rev-vdW-DF2 predicts that the Ru_5 cluster on the clean wurtzite ZnO(10-10) surface (lowest-energy isomer identified, without surface reaction) (remark: the same calculation in r2SCAN+rVV10 missed its lab check) has an E_f/atom, referenced to the bulk metal of 2.44 eV and a cluster binding energy per atom with respect to atoms in vacuum (> 0 if bound) of 4.72 eV.
rev-vdW-DF2 predicts that Ta_6 cluster on 1L-WSe2 (lowest-energy isomer identified, without surface reaction) (remark: the same calculation in r2SCAN+rVV10 missed its lab check) has an E_f/atom, referenced to the bulk metal of 2.73 eV, a cluster binding energy per atom with respect to atoms in vacuum (> 0 if bound) of 5.53 eV and a fragmentation energy into adsorbed clusters of 3 and 3 atoms of 6.66 eV.
DFT-PBEsol gives Mo4 cluster on Ti(0001) (lowest-energy isomer identified, without surface reaction) (remark: the same calculation in r2SCAN+rVV10 missed its lab check; rests on an intact structure that is metastable against reacting with the surface; the program warned about an electronic state; the slab's magnetism may be an artefact) an E_f/atom, referenced to the bulk metal of 0.94 eV, a cluster binding energy per atom with respect to atoms in vacuum (> 0 if bound) of 6.18 eV and a fragmentation energy into adsorbed clusters of 2 and 2 atoms of 1.17 eV.
DFT-PBEsol gives the clean InP(110) surface with an adsorbed Cu_5 cluster (lowest-energy isomer identified, without surface reaction) (remark: the same calculation in r2SCAN+rVV10 missed its lab check; may include a change of the surface itself; an atom lies within the surface; rests on an intact structure that is metastable against reacting with the surface) an E_f/atom, referenced to the bulk metal of 0.81 eV, a cluster binding energy per atom with respect to atoms in vacuum (> 0 if bound) of 3.27 eV and a fragmentation energy into adsorbed clusters of 3 and 2 atoms of 0.45 eV.
rev-vdW-DF2 gives a 6-atom W cluster on the β-Si3N4(10-10) surface terminated by 4.5 NH2 and 4.5 NH per nm² (lowest-energy isomer identified, without surface reaction) (remark: the same calculation in r2SCAN+rVV10 missed its lab check; rests on an intact structure that is metastable against reacting with the surface) an E_f/atom, referenced to the bulk metal of 2.99 eV, a cluster binding energy per atom with respect to atoms in vacuum (> 0 if bound) of 5.74 eV, a fragmentation energy into adsorbed clusters of 4 and 2 atoms of 6.73 eV and a fragmentation energy into adsorbed clusters of 3 and 3 atoms of 7.05 eV.
DFT-PBEsol gives the Cu_n cluster (n = 3) on silylated α-cristobalite SiO2(101) (OSiMe3 coverage 2.4 nm⁻², OH coverage 2.4 nm⁻²) (lowest-energy isomer identified, without surface reaction) (remark: the same calculation in r2SCAN+rVV10 missed its lab check; may include a change of the surface itself; an atom lies within the surface) an E_f/atom, referenced to the bulk metal of 2.19 eV and a cluster binding energy per atom with respect to atoms in vacuum (> 0 if bound) of 1.89 eV.
r²SCAN+rVV10 predicts that the clean MgO(100) surface with an adsorbed Co_5 cluster (lowest-energy isomer identified, without surface reaction) (remark: this method missed its lab check; the reference is hcp Co, though this method puts fcc lower) has an E_f/atom, referenced to the bulk metal of 2.06 eV.
r²SCAN+rVV10 predicts that a 5-atom Pd cluster on Ru(0001), with a quarter layer of O in hcp hollows (2×2) (lowest form found, unreacted with the surface) (remark: this method missed its lab check; a larger cell may hold a lower, longer shape; rests on an intact structure that is metastable against reacting with the surface; the slab's magnetism may be an artefact; this method wrongly makes the bulk metal magnetic) has an E_f/atom, referenced to the bulk metal of 0.52 eV.
r²SCAN+rVV10 gives a 6-atom Pd cluster on graphene (lowest form found, unreacted with the surface) (remark: this method missed its lab check; this method wrongly makes the bulk metal magnetic) an E_f/atom, referenced to the bulk metal of 1.88 eV.
rev-vdW-DF2 gives a 6-atom Ti cluster on a free monolayer of MoS2, with one top S in 16 missing (lowest form found, unreacted with the surface) (remark: the same calculation in r2SCAN+rVV10 missed its lab check; rests on an intact structure that is metastable against reacting with the surface; the flat form isn't level) an E_f/atom, referenced to the bulk metal of 1.02 eV and a cluster binding energy per atom with respect to atoms in vacuum (> 0 if bound) of 4.36 eV.
r²SCAN+rVV10 gives a 6-atom W cluster on the bare m-HfO2(-111) surface (lowest-energy isomer identified, without surface reaction) (remark: this method missed its lab check) an E_f/atom, referenced to the bulk metal of 2.91 eV and a cluster binding energy per atom with respect to atoms in vacuum (> 0 if bound) of 5.44 eV.
RPBE gives Rh3 cluster adsorbed on the bare TiN(111) surface with Ti termination (lowest-energy isomer identified, without surface reaction) (remark: the same calculation in r2SCAN+rVV10 missed its lab check; the slab's magnetism may be an artefact) an E_f/atom, referenced to the bulk metal of -0.84 eV and a cluster binding energy per atom with respect to atoms in vacuum (> 0 if bound) of 5.82 eV.
r²SCAN+rVV10 predicts that Co_3/c-TaN(100) (clean surface, distorted cubic substrate) (lowest-energy isomer identified, without surface reaction) (remark: this method missed its lab check; the slab's magnetism may be an artefact; a soft, vacancy-free slab, unlike the real crystal; the reference is hcp Co, though this method puts fcc lower) has an E_f/atom, referenced to the bulk metal of 1.39 eV.
DFT-PBEsol predicts that a 2-atom Ir cluster on bare Si(100), with buckled dimers (p(2×2)) (lowest form found, including any reaction with the surface) (remark: the same calculation in r2SCAN+rVV10 missed its lab check; may include a change of the surface itself; an atom lies within the surface; it reacts with the surface, and a lower structure may well be missing) has an E_f/atom, referenced to the bulk metal of 0.32 eV and a cluster binding energy per atom with respect to atoms in vacuum (> 0 if bound) of 8.05 eV.
rev-vdW-DF2 gives a 4-atom Cu cluster on bare Ge(100), with buckled dimers (p(2×2)) (lowest form found, unreacted with the surface) (remark: the same calculation in r2SCAN+rVV10 missed its lab check; may include a change of the surface itself; an atom lies within the surface; a cluster reacted with the surface in this method) an E_f/atom, referenced to the bulk metal of 0.66 eV, a cluster binding energy per atom with respect to atoms in vacuum (> 0 if bound) of 2.94 eV and a fragmentation energy into adsorbed clusters of 2 and 2 atoms of -0.17 eV.
RPBE predicts that the clean IrO2(110) surface with an adsorbed Ru_2 cluster (lowest-energy isomer identified, without surface reaction) (remark: the same calculation in r2SCAN+rVV10 missed its lab check; the thin slab distorts) has an E_f/atom, referenced to the bulk metal of 1.67 eV and a cluster binding energy per atom with respect to atoms in vacuum (> 0 if bound) of 4.31 eV.
r²SCAN+rVV10 gives Co_2/Si0.5Ge0.5(100)-(2×1) with each surface dimer atom capped by one H (most stable isomer identified, with any surface reaction) (remark: this method missed its lab check; it reacts with the surface, and a lower structure may well be missing; the reference is hcp Co, though this method puts fcc lower) an E_f/atom, referenced to the bulk metal of 1.55 eV.
r²SCAN+rVV10 predicts that a 4-atom Ru cluster on hydroxylated α-Al2O3(0001), with 15.3 bridging OH per nm² (lowest-energy isomer identified, without surface reaction) (remark: this method missed its lab check) has an E_f/atom, referenced to the bulk metal of 3.54 eV, a cluster binding energy per atom with respect to atoms in vacuum (> 0 if bound) of 3.13 eV and a fragmentation energy into adsorbed clusters of 2 and 2 atoms of 3.32 eV.
r²SCAN+rVV10 gives a 3-atom Co cluster on bare TaC(100) (lowest form found, unreacted with the surface) (remark: this method missed its lab check; its magnetic state differs between methods; the reference is hcp Co, though this method puts fcc lower) an E_f/atom, referenced to the bulk metal of 1.15 eV.